Computed values

The model's 39 Ge atoms bonded to two Ge and two Si in the Si0.5Ge0.5 in a stack of SiO2 film on a relaxed Si0.5Ge0.5(001) substrate was studied in PBEsol on HSE06 geometries (remark: atoms' shifts narrowly missed their lab check; one small model of the interface; the alloy is an ordered stand-in), where its average initial-state binding-energy shift ΔE_B of the Ge 2p level from its mean in the interior of the Si0.5Ge0.5 equals -0.01 eV, its lowest value of the initial-state Ge 2p core-level shift (CLS) with the mean line inside the Si0.5Ge0.5 set to zero equals -0.10 eV and its maximum initial-state chemical shift of the Ge 2p binding energy from its average inside the Si0.5Ge0.5 equals 0.08 eV.